Computed values

Sc2ZnAl3 (R-3m), under biaxial strain of +0.75% in the (0001) plane by r2SCAN → lowest optical phonon frequency at Γ (imaginary shown as negative) 122.2 cm-1